Simulation summary

crystal & case & method & remark & result \\
\hline
a-InGaO (In:Ga = 1:5) & Ga atom (neighbours O at 1.79, 1.85, 1.86 and 1.96 Å; nearest metal Ga at 2.90 Å; 1.8 Å from the defect) at an O vacancy (charge +2; the missing O was bonded to 3 Ga; nearest metals Ga at 1.8 Å, Ga at 2.0 Å, Ga at 2.3 Å, Ga at 2.5 Å and Ga at 3.2 Å) & r²SCAN ΔSCF & not checked against measurements; a learned potential made the glass; includes a lasting rearrangement of the glass; without the cell's charged background, about 0.2 eV higher per unit of positive charge & XPS chemical shift ΔE_b of the Ga 2p level relative to its mean in the defect-free film 0.50 eV \\
reaction Rh(C2H4)2(Cp)* + O* → Rh(cyclo[CCHCHCHCH])(C2H4)2* + OH* on Rh(211) precovered with 7.9 O per nm² & supercell area of 1.78 nm² & rev-vdW-DF2 & this method missed its lab check on clean surfaces' barriers; the layer rearranges into a higher form than its reference, and a lower one may exist; the clean surface's cell may differ in width & transition-state energy relative to that on the clean surface, both referenced to the gas phase 2.68 eV \\
amorphous In-Ga-Zn oxide (In:Ga:Zn = 1:2:1) & O atom (neighbours Ga at 1.85 Å (which has 5 O), Ga at 1.87 Å (5 O), In at 2.11 Å (6 O)), defect-free, quenched sample 7 & LAK ΔSCF on r²SCAN geometries & not checked against measurements; a learned potential made the glass & XPS chemical shift ΔE_b of the O 1s level relative to its mean in the defect-free film -0.58 eV \\
Ge dangling bond backed by two O and one Ge near the GeO2/Ge(001) interface (model 2) & 1.1 Å into the amorphous GeO2 from interface 1, total charge 0, reaction: Ge• + NH3 → Ge-NH2 + H & r²SCAN+rVV10 & one path at one site in one model; the bonds that change differ from those named; the released atom ends up bonded, not free; a carrier stays in the bands, so the reacting atoms have another charge; not checked against measurements & forward reaction barrier 1.51 eV; E_a,rev 1.06 eV; ΔE_rxn 0.45 eV \\
theta-aluminium oxide & Mg at the Al position paired with Ga at the Al position, charge 0, spin 1/2, on the Al site with 4 O at a mean 1.77 Å and the Al site with 6 O at a mean 1.93 Å, about C1 symmetry, nucleus: Al with 6 O at 1.87 to 1.97 Å, 1.97 Å from the atom with the most spin & HSE06 & HSE06, which gave the structure, may spread the hole too far; the isotropic part lacks core polarization & aluminum-27 A-tensor principal value closest to zero -13.0 MHz; principal ²⁷Al hyperfine coupling of second-largest magnitude -16.1 MHz; principal ²⁷Al hyperfine coupling of largest magnitude -16.2 MHz \\
intermediate in the aqueous cleavage of the B-O bond of B(OH)2-OSi(OH)3 (a cluster model of borosilicate glass) by F⁻ & 1 further explicit water, etchant at 1 mol/L, associative path; at this point: adduct & B3LYP-D4/C-PCM & - & r(B–O_leaving) 1.470 angstrom; B-F bond length (entering group) 1.449 angstrom; ∠(new ligand–central atom–leaving group) 107 deg \\
BAs:Ge (F-43m, [Ge] = 2.3×10²¹ cm⁻³, 6.25% of the As sublattice) & periodic dopants in charge state q = 0, undoped lattice parameters from r2SCAN, w/o SOC & LAK on r²SCAN geometries & the same calculation in HSE06 missed its lab check & m_opt (pristine host, rigid-band model, equal hole density) 0.388 m_0; bare plasma energy for the same number of holes in the rigid bands of the undoped host 2.85 eV \\
a-GaZnO (Ga:Zn = 1:1) & O atom (bonded to 3 Ga; 3.25 Å from the defect) at an O vacancy holding one H (charge -1; as H on metal; the missing O was bonded to 2 Ga and 1 Zn; nearest metals Ga at 1.9 Å, Zn at 2.1 Å, Ga at 2.6 Å, Zn at 3.0 Å and Zn at 3.1 Å) & r2SCAN & not checked against measurements; a learned potential made the glass; metals trap two of the electrons; without the cell's charged background, about 0.2 eV higher per unit of positive charge; with the core hole its sign may differ & initial-state O 1s core-level binding energy shift relative to the O average in the defect-free film 0.25 eV; initial-state O 1s core-level binding energy shift relative to the same atom in the defect-free structure -0.25 eV \\